{"formula": "(001)-oriented ordered NiGe0.5Si0.5 surface", "sg": "P2_1", "case": "film 9.2 angstroms in thickness", "xc": "DFT-PBEsol", "surface energy per unit area [J m⁻²]": 1.00}
{"formula": "ordered ZnTe0.75Se0.25", "sg": "P-43m", "xc": "DFT-PBEsol", "Poisson's ratio (Voigt–Reuss–Hill average)": 0.300, "isotropic aggregate VP [km/s]": 3.899, "polycrystalline transverse sound velocity [km/s]": 2.085, "elastic Debye temperature θD [K]": 232.6}
{"formula": "(110)-oriented L10 NiCu surface", "sg": "P4/mmm", "case": "film 7.1 angstroms in thickness", "xc": "BLYP", "remark": "doubtful", "density of states N(E) averaged over approximately EF ± 0.2 eV [states/eV per atom]": 1.424}
{"formula": "MnP-type NiSi", "sg": "Pnma", "case": "Sb atom occupying a Si lattice site, 1/16 substitution", "xc": "r2SCAN+rVV10", "remark": "doubtful: it includes the strain energy of another functional's geometry", "ΔE_sub [eV]": 1.60}
{"formula": "Fe2SbAsS2", "sg": "P-1", "xc": "MACE-MPA-0 (machine-learned potential)", "G_VRH [GPa]": 88.80, "Young's modulus E in the Hill approximation [GPa]": 215.8, "Poisson's ratio (Voigt–Reuss–Hill average)": 0.215, "isotropic aggregate VP [km/s]": 6.059, "polycrystalline transverse sound velocity [km/s]": 3.650, "elastic Debye temperature θD [K]": 482.3}
{"formula": "ordered TaAs0.75P0.25", "sg": "C2", "case": "neutral Ta vacancy (site 2 of 3), 32-atom supercell", "xc": "DFT-PBEsol", "remark": "doubtful", "theoretical HOMO-LUMO energy gap ΔEHL [eV]": 0.000}
{"formula": "MnTe (manganese telluride)", "sg": "P6_3/mmc", "case": "neutral C interstitial, 32-atom supercell", "xc": "DFT-PBEsol", "remark": "not the ground state; doubtful: the result may have an error that comes from the set-up or the analysis", "maximum atom-resolved spin moment [μB]": 2.934}
{"formula": "6R-CaSi2", "sg": "R-3m", "xc": "DFT-PBEsol", "cell length a [Å]": 3.850, "c [Å]": 29.82, "D_calc [g/cm³]": 2.506, "mean NN distance [Å]": 2.586, "shortest interatomic distance [Å]": 2.363, "experiment": "a = 3.855, c = 30.6 Å (C12), density 2.5 g/cm³ (298 K)"}
{"formula": "Hf2ZrTiCu4Si8", "sg": "I4mm", "xc": "PET-MAD-S 1.6 (machine-learned potential)", "bulk modulus K [GPa]": 128}
{"formula": "MgZnAl4O8", "sg": "F-43m", "case": "N substituting for O (next to 3 Al and 1 Mg), 12.5% N", "xc": "DFT-PBEsol", "remark": "doubtful", "maximum atom-resolved spin moment [μB]": 0.469}
{"formula": "luzonite-type Al0.25Ga0.75As", "xc": "DFT-PBE", "cell volume per atom [Å³/atom]": 23.7}
{"formula": "Au3AgIn intermetallic", "sg": "P3m1", "case": "neutral Au vacancy (next to 2 Ag, 6 Au and 3 In), 30-atom supercell, referenced to the pure elements", "xc": "r2SCAN+rVV10", "remark": "doubtful: it includes the strain energy of another functional's geometry", "formation energy [eV]": 0.85}
{"formula": "Sr4PtAu3As4 (strontium platinum gold arsenide)", "sg": "P6_3/mmc", "xc": "DFT-PBE", "cell volume per atom [Å³/atom]": 25.1}
{"formula": "(100)-oriented ZnSiO3 surface", "sg": "C2/m", "case": "film 11.8 angstroms in thickness", "xc": "DFT-PBEsol", "mean NN distance [Å]": 1.812, "distance between the top and bottom atomic planes of the slab [Å]": 11.13, "shortest interatomic distance [Å]": 1.648}
{"formula": "Sc2InAlN4", "sg": "P3m1", "xc": "PET-OMAD-S+D3(BJ) (machine-learned potential)", "remark": "without LO-TO splitting", "top zone-centre optical mode [cm⁻¹]": 725}
{"formula": "CaPbS2 (calcium lead sulfide)", "sg": "R-3m", "xc": "DFT-PBEsol", "static dielectric constant ε0": 26.3}
{"formula": "NiRu intermetallic", "sg": "P4/mmm", "case": "(110) slab, film 9.0 angstroms in thickness", "xc": "r2SCAN+rVV10", "remark": "doubtful: it includes the strain energy of another functional's geometry", "surface energy per unit area [J m⁻²]": 3.14}
{"formula": "MgCdCl2Br2", "sg": "Cm", "case": "sheet, 1 layer thick", "xc": "PBE+D3(BJ)", "formation energy [eV atom⁻¹]": -1.45}
{"formula": "TiN (titanium nitride)", "sg": "I4/mmm", "case": "Mo atom occupying a Ti lattice site, biaxial ε∥ = +2.25% on (001), doping level 1/16", "xc": "DFT-PBE", "density of states N(E) averaged over approximately EF ± 0.4 eV [states/eV per atom]": 0.458}
{"formula": "TiMo2WFe8 intermetallic", "sg": "P3m1", "xc": "DFT (r2SCAN)", "theoretical energy band gap [eV]": 0.00}
{"formula": "NbTaV2Se8 (niobium tantalum vanadium selenide)", "sg": "P-1", "xc": "PET-OMat-S (machine-learned potential)", "cell volume per atom [Å³/atom]": 21.4}
{"formula": "NaCd2Ga", "sg": "F-43m", "xc": "r2SCAN+D4", "remark": "doubtful: the cell and its end members may not have kept one structure", "energy relative to the composition-weighted average of NaCd3 and NaGa3 in their Fm-3m forms [meV per atom]": 21.27}
{"formula": "ordered Ge0.25Si0.75", "sg": "P3m1", "xc": "hybrid DFT (HSE06)", "theoretical max. energy gap near EF [eV]": 0.981, "theoretical HOMO-LUMO energy gap ΔEHL [eV]": 0.981}
{"formula": "InAl2As2Sb", "sg": "Imm2", "xc": "DFT-PBEsol", "cell length a [Å]": 4.201, "lattice constant b [Å]": 12.68, "c [Å]": 5.943, "D_calc [g/cm³]": 4.622, "mean NN distance [Å]": 2.522, "shortest interatomic distance [Å]": 2.461}